Calculated properties

We ran SevenNet-l3i5 (machine-learned potential) on MgZnO2 (space group I41/amd, No. 141) and found that its V/N is 9.9 A^3/atom.

When ScFe5 (space group P6/mmm, No. 191) is calculated with DFT-PBEsol, the DOS within ~0.2 eV of EF is 0.891 states/eV per atom, the spin polarization near EF is 2.66 % and the highest spin magnetic moment among all atomic sites is 1.910 μ_B.

When LaYRh2In4 (space group C2/m) (at 1.5 GPa) is calculated with DFT-r2SCAN, the unit cell dimension a is 10.06 angstrom, the lattice parameter b is 4.451 angstrom, the unit cell dimension c is 15.80 angstrom, the crystal density is 8.383 g/cm3, the ⟨dNN⟩ is 2.748 angstrom and the smallest first-neighbour distance of rhodium is 2.695 angstrom.

We ran DFT-PBEsol on Ca4Ni4Cd (space group C2/m) (on the lattice of Ca4Ni4Ga) and found that its DOS within ~0.2 eV of EF is 0.494 states/eV per atom.

We ran rev-vdW-DF2 on NbSn3Se8 (space group P-3m1, No. 164) and found that its E_f is -0.43 eV atom⁻¹.

We ran DFT-PBEsol on MgMn3Te4 (space group P-43m, No. 215) (remark: not the ground state; doubtful: the gap is so narrow that the bands may be inverted) and found that its hole eff. mass (directional harmonic avg.) is 0.224 m0.

We ran TASK on MnFe3PtNi3 (space group P-4m2, No. 115) and found that its net magnetization is 0.04 μB/atom.

We ran DD-r2SCANH+SOC on BeZnSeTe (space group Pmm2, No. 25) ((010) plane strained biaxially by -3%) and found that its calculated Eg is 2.16 eV.

When CsScS2 (space group P63/mmc, No. 194) (at 1 gigapascals) is calculated with DD-RSH-CAM, the calculated min. direct gap is 4.188 eV.

When Cd2Hg2ZnSe3S2 (space group Cm, No. 8) ((100) plane strained biaxially by -1%) is calculated with DFT-HSE06, the calculated min. direct gap is 0.994 eV, the total energy per atom referenced to zero strain is 1.512 meV atom⁻¹ and the half-trace of the in-plane stress tensor (compression negative) is -0.828 GPa.

When ZrS2 (space group R-3m, No. 166) is calculated with rev-vdW-DF2, the c33 is 37.39 GPa, the c44 is 5.37 GPa and the Voigt-Reuss-Hill Poisson ratio ν_VRH is 0.266.

When NiGe2SeTe2 (space group I4/mmm, No. 139) is calculated with PET-OMat-S (machine-learned potential) (remark: not the ground state), the V/N is 23.2 A^3/atom.

We ran DFT-PBEsol on SnHg3Se4 (space group I-42m) (+2% uniaxial strain along [100]) and found that its total energy per atom referenced to zero strain is 0.463 meV atom⁻¹ and its uniaxial stress (+ tensile, − compressive) is 0.260 GPa.

We ran DFT-PBEsol on CdSiAsN (space group I212121, No. 24) and found that its V/N is 17.3 A^3/atom.

When Ni4Pt3 (space group Imm2) is calculated with PET-OMat-S (machine-learned potential) (remark: without LO-TO splitting), the highest Γ-point phonon frequency is 244 cm⁻¹.

When PbSnSb2O8 (space group C2/m) is calculated with rSCAN (remark: doubtful: it includes the strain energy of another functional's geometry), the E_f is -1.48 eV atom⁻¹.

We ran DFT-HSE06 on Al2W2O7 (space group C2/m, No. 12) (at 5 gigapascals) (remark: doubtful: it relaxed to a cell whose proportions differ from the given one's by over 8%) and found that its calculated Eg is 0.47 eV.

When Sr4As2ClBr (space group P1) is calculated with CAM-B3LYP (remark: doubtful: it includes the strain energy of another functional's geometry), the ΔE relative to the P2/m configuration is -0.642 meV atom⁻¹.

We ran sX-LDA on cubic PbTiO3 (space group Pm-3m) and found that its calculated Eg is 2.67 eV.

When AgCuS (space group Cmcm) (-1% biaxial strain in the (001) plane) is calculated with SevenNet-0 (machine-learned potential) (remark: without LO-TO splitting), the highest Γ-point phonon frequency is 277 cm⁻¹.

We ran DFT-HSE06 on W2TiMoSe8 (space group P3m1, No. 156) and found that its calculated min. direct gap is 1.327 eV.

When Ga6O (space group R-3m, No. 166) is calculated with DFT-r2SCAN, the V/N is 20.4 A^3/atom.

We ran DFT-r2SCAN on GaAl4AsSb4 (space group Imm2) (at 4 GPa) and found that its unit cell dimension a is 4.217 angstrom, its lattice parameter b is 21.09 angstrom, its unit cell dimension c is 5.941 angstrom, its crystal density is 4.649 g/cm3, its ⟨dNN⟩ is 2.540 angstrom and its smallest first-neighbour distance of aluminum is 2.424 angstrom.

When Sr3RhC3P2N (space group Pm) is calculated with SCAN0, the calculated Eg is 1.19 eV.

When CdI2-type YbI2 (space group P-3m1) is calculated with MACE-MPA-0+D3(BJ) (machine-learned potential), the V/N is 39.3 A^3/atom.

We ran DFT-PBEsol on CoNi2Al (space group P4/mmm, No. 123) and found that its E_f is -0.34 eV atom⁻¹.

We ran DFT-PBEsol on Sn4PbGe3Se2Te6 (space group Pm, No. 6) and found that its E_f is -0.25 eV atom⁻¹.

When CaTiH5 (space group Imma, No. 74) is calculated with HISS, the highest spin magnetic moment among all atomic sites is 0.652 μ_B.

We ran DFT-PBEsol on Mn8Ru3Pd (space group P4/mmm) (remark: doubtful) and found that its DOS within ~0.4 eV of EF is 1.039 states/eV per atom, its spin polarization near EF is 20.20 %, its Voigt–Reuss–Hill shear modulus is 74.40 GPa, its E_VRH is 196.3 GPa, its c11 is 211.7 GPa and its c12 is 175.3 GPa.

We ran PET-OMAD-S (machine-learned potential) on Sc5SiTe4 (space group I4/m) (+3% biaxial strain in the (001) plane) and found that its V/N is 24.7 A^3/atom.

When WSBr4 (space group P-1, No. 2) (at 1 gigapascals) is calculated with r2SCAN+D3(BJ), the calculated min. direct gap is 1.542 eV.

When Mg2Ge2P3As (space group Amm2, No. 38) (P1-type order, 50% pairs of dissimilar atoms) is calculated with PET-MAD-S 1.6 (machine-learned potential), the V/N is 23.3 A^3/atom.